Computed values

1. ordered InAs0.75Sb0.25 (Pmm2), Sn_In defect (next to 4 As), 1 out of 16: DFT-r2SCAN lattice volume change on a per-atom basis 0.751 %
2. Mg6In2Ga (Immm): MACE-MPA-0 (machine-learned potential) average volume per atom 22 Å³ per atom
3. AuCu5Sn4Bi2 (P3m1), neutral Bi vacancy (next to 6 Cu), 36-atom cell, from the pure elements: DFT-HSE06 (remark: doubtful: it includes the strain energy of another functional's geometry) defect formation enthalpy ΔHf 1.3 eV
4. TiSiO4 (titanium orthosilicate) (P-42_1m), (100) face, slab thickness = 10.9 Å: DFT-PBEsol theoretical E_gap 1.8 eV
5. V3Mo(110) (Fm-3m), slab thickness = 8.5 Å: DFT-HSE06 theoretical E_gap 0.0 eV
6. YBiO4 (P2/c), (001) surface, 8.2 Å film: DFT-HSE06 surface energy 1.0 J m-2
7. Cu2HgGeSe2Te2 (Fmm2), neutral Se_Ge defect, supercell size: 32 atoms: r2SCAN+SOC density of states within about 0.4 eV of the Fermi energy 0.202 states/eV per atom
8. LaCu10In (Pmmm), neutral V_Cu defect (site 4 of 5), supercell size: 24 atoms: optB88-vdW density of states within about 0.4 eV of the Fermi energy 0.413 states/eV per atom
9. ordered In0.8Al0.2P0.4Sb0.6(010) (Cm), slab thickness = 4.4 Å: HISS IP 5.7 eV
10. Rb2NbCl6(111) (Fm-3m), slab thickness = 5.7 Å: DFT-PBEsol density of states within about 0.2 eV of the Fermi energy 1.239 states/eV per atom
11. SrAgBi (P63mc), (11-20) surface, 4.9 Å film: DFT-r2SCAN E_vac − E_CBM 3.2 eV
12. La3PdSn3Ge2 (P31m), neutral Pd_Ge defect, supercell size: 27 atoms: r2SCAN+D3(BJ)-ATM density of states within about 0.4 eV of the Fermi energy 0.506 states/eV per atom
13. V5W4Cr(101) (P4/mmm), slab thickness = 11.8 Å: DFT-PBEsol surface energy 3.6 J m-2
14. HfZrPt2GaBi (I-4): PET-OMAD-S (machine-learned potential) formation energy per atom -0.8 eV atom⁻¹
15. Ba2LaCu5S6 (C2/m), neutral Xe_i defect, 42-atom cell, chemical potentials of the pure elements: DFT-PBEsol defect formation enthalpy ΔHf 4.9 eV
16. Ti6Sn2O(0001) (P-3m1), slab thickness = 9.4 Å: DFT-PBEsol workfunction 4.4 eV
17. Hf5CoZn4 (P4/mmm): DFT-PBEsol (remark: without LO-TO splitting) highest Γ-point phonon frequency 181 cm^-1
18. TaCo2In (Fm-3m), (110) surface, 6.4 Å film: DFT-r2SCAN surface energy 2.3 J m-2
19. ZnInGa(001) (C2/m), slab thickness = 6.0 Å: DFT-r2SCAN (remark: doubtful: it includes the strain energy of another functional's geometry) surface energy 0.7 J m-2
20. CsCNSe (Pnma), (100) surface, 12.1 Å film: HSEsol IP 6.0 eV
21. ordered Cd0.4Zn0.6Se0.4Te0.6 (Cm): PBEsol+D3 CBM effective mass 0.07 m_e
22. Ir3Sn4, slab model of the (10-11) surface, t ≈ 7 Å, outermost Sn atoms replaced with Pb: BEEF-vdW (remark: doubtful) density of states within about 0.2 eV of the Fermi energy 0.526 states/eV per atom
23. Hf6Zr2N (Fm-3m): DFT-PBEsol lowest zone-center optical phonon frequency (negative if imaginary) 48.61 cm^-1
24. Co6Ga5Ge (Cmmm): DFT-PBEsol theoretical E_gap 0.0 eV